1. (0001) face of beta-Si3N4 carrying 6.0 NH2 sites and 6.0 NH sites per nm², band of the Si-N stretch of NH2 bonded to Hf and Si (4 modes per cell) at the reacting site after the step N-HfCl3* + N2H4 → N-HfCl2(NHNH2)* + HCl (earlier: HfCl4 binds at N-H and loses Cl as HCl), 1.5 nm² cell: r2SCAN+rVV10 (remark: not checked against measurements; the product may have lower forms) infrared intensity (per cell, field normal to the surface) 170 km/mol
2. O/Mo(110) (2×1), 0.5 ML in threefold hollow sites, band of the wag of NH2 bonded to two Mo (one mode per cell) at the reacting site after the step NH3 → NH2* + H* (NH3 dissociates at a bond to H), 1.1 nm² cell: r2SCAN+rVV10 (remark: not checked against measurements; the product may have lower forms) infrared intensity (per cell, field normal to the surface) 0.0 km/mol